formula & space group & system & method & remark & result \\
\hline
BaCaGa4O8 & Imm2 & Ca-on-Ba antisite defect (Ca_Ba) & r2SCAN with HSE06 band edges & - & (0/1+) CTL above the VBM 1.22 eV; (0/1+) CTL below the CBM 3.71 eV \\
beta-sodium borohydride & P42/nmc & Li in an interstitial position (Li_i), Δμ from equilibrium with the host's decomposition products & r2SCAN with HSE06 band edges & further charges may be stable & formation energy at the VBM for charge state +1 -3.76 eV; formation energy at the VBM for charge state 0 2.56 eV \\
SrIn2P2 & P63/mmc & H in an interstitial position (H_i), growth conditions most conducive to defect formation & r2SCAN+rVV10 with HSE06 band edges & further charges may be stable & midgap formation energy 1.50 eV \\
ZrSi2O6 & C2/c & (11-1) surface, O-terminated, with Si beneath & r2SCAN meta-GGA & - & E − E_VBM of occupied surface states 0.65 eV; isotropic part of the surface stress tensor (positive for tension) -0.5 N/m \\
FeAs4 & C2221 & S substituting for As (S_As), 8c site (0.22, 0.48, 0.7) & r2SCAN with HSE06 band edges & - & (0/1+) CTL above the VBM 1.40 eV; (0/1+) CTL below the CBM 0.10 eV \\
Sr4In2N & I41/amd & (103) surface, terminated by 2 Sr, with In beneath & r2SCAN meta-GGA & - & surface relaxation Δz of the outer Sr atoms (relative to the slab center, outward positive) -0.10 Å \\
Si0.891Ge0.109 & Fd-3m & random alloy & r2SCAN meta-GGA & - & average volume per atom 20.4 Å³/atom \\
Ba2SrWO6 & I4/m & (001) surface, O-terminated, with 2 Ba beneath, from the bulk band edges & r2SCAN meta-GGA & - & ionisation energy 4.34 eV \\